Q: What does PBEsol give for the exchange of a solute W atom with a neighboring Ru vacancy in Ru (space group P6₃/mmc) (jump distance 2.64 Å, fractional displacement (0.33, 0.67, 0.5)) (remark: not checked against measurements)?
A: The energy barrier is 1.86 eV.

Q: What does HSE06-D3(BJ)//r2SCAN+rVV10 give for the etch step (*N)2(*NH)Zr(NH2) + HF(g) → (*N)2(*NH)ZrF + NH3(g) (HF replacing NH2; Zr in place of the reacting Si atom; the site also has a dative bond to *NH) on β-Si3N4(0001) with 6.0 NH2 and 6.0 NH per nm² (1.50 nm² cell) (remark: the saddle covers only a later part of the step; the saddle may be that of another motion)?
A: The calculated gap of the thin slab with its surface states (at the transition state) is 4.19 eV.

Task: estimate the B2GP-PLYP-D3(BJ)//ωB97X-D3(BJ) result for the gas-phase dissociative ionization e⁻ + RhOI → RhI + O⁺ + 2 e⁻ (remark: not checked against measurements).
Answer: thermochemical threshold energy at 0 K 17.68 eV

Task: estimate the DD-PBE0 on HSE06 geometries result for Hᵢ-Hᵢ in rutile TiO₂ (space group P4₂/mnm) (charge 0, spin 1, about C1 symmetry, nucleus: O with 3 Ti at 1.87 to 2.03 Å, 5.85 Å from the atom with the most spin) (remark: the sign means little, as η is near 1).
Answer: quadrupole coupling eQVzz/h of ¹⁷O 1.29 MHz

Q: What does ωB97M-V/SMD//B3LYP-D4 with no outer waters give for [Ti(C₂H₇O₇P₂)(OH)(H₂O)₃]²⁺(aq) (octahedral, singlet, ligand bound by 2 phosphoryl O, protonated at alcohol O and phosphoryl O ×3; ligand, in any protonation state: 1-hydroxyethane-1,1-diphosphonate)?
A: The lowest Wiberg bond order from Ti to the ligand's phosphoryl O is 0.42, the highest Wiberg bond order from Ti to the ligand's phosphoryl O is 0.78, the Wiberg bond order from Ti to hydroxide is 1.32, the lowest Wiberg bond order from Ti to water is 0.40 and the highest Wiberg bond order from Ti to water is 0.44.

Task: estimate the rev-vdW-DF2 result for MoI3 (space group P63/mcm) (remark: not checked against measurements; has imaginary modes; open d shells are described poorly without a U).
Answer: formation energy (from solid Mo and I₂ gas) -0.48 eV/atom

Q: What does transition-state theory on r2SCAN+rVV10 give for the etch step (*Si)2(*SiH)SiH + H2O(g) + H2O(g) → (*Si)2SiH(OH) + *SiH2 + H2O(g) (H2O breaking the Si-Si dimer bond, with a second H2O as the proton's relay) on Si(100) 2×1 with both atoms of every dimer bearing one H (1.18 nm² surface cell) (remark: this method missed its lab check on barriers)?
A: The log10 of the rate constant of crossing the barrier in s⁻¹ (from the adsorbed state, 25 °C) is -8.4, the log10 of the rate constant of crossing the barrier in s⁻¹ (from the adsorbed state, 250 °C) is -0.6 and the log10 of the rate constant of crossing the barrier in s⁻¹ (from the adsorbed state, 600 °C) is 3.4.

Task: estimate the r2SCAN+rVV10 result for yttrium replacing aluminum paired with oxygen replacing nitrogen at the 180-degree domain wall on (112̄0) in wurtzite AlN (armchair inversion domain wall, net defect charge +1, positions (0.333, 0.667, 0) and (-0.333, 0.333, 0) in the non-polar parent unit cell, 107 Å² of wall per defect pair).
Answer: shortest bond of O (in its preferred domain) 1.89 Å and Bader charge of O (in its preferred domain) -1.72 e